inverse trirutile Cr$_{2}$WO$_{6}$, (001) surface, top layer CrO$_{2}$, then WO$_{2}$, from the bulk band edges by HSE => valence band maximum below the vacuum level 5.39 eV
Zn3Te2Se in Cc, Ni on Zn's site, site 4a at 0.0 0.24 0.52, in the growth that favours it most by r2SCAN+rVV10 with HSE06 band edges => E$_{f}$(q = +2, E$_{F}$ = E$_{VBM}$) 1.42 eV, E$_{f}$(q = +1, E$_{F}$ = E$_{VBM}$) 0.58 eV, E$_{f}$(q = 0, E$_{F}$ = E$_{VBM}$) 0.60 eV, E$_{f}$(q = -1, E$_{F}$ = E$_{VBM}$) 1.93 eV, E$_{f}$(q = -2, E$_{F}$ = E$_{VBM}$) 4.29 eV
cubic HgRh$_{2}$Se$_{4}$ in Fd$\bar{3}$m, Hg vacancy, defect formation energy minimized over growth conditions by r2SCAN with HSE06 band edges (remark: further charges may be stable) => formation energy for E$_{F}$ in the middle of the band gap 1.12 eV
orthorhombic BaMgSi in Pnma, (100) surface, top layer Ba, then Mg by r²SCAN (remark: The ionisation energy lies outside the usual range, so it may be wrong) => outward relaxation of surface Ba atoms relative to the slab center -0.13 Å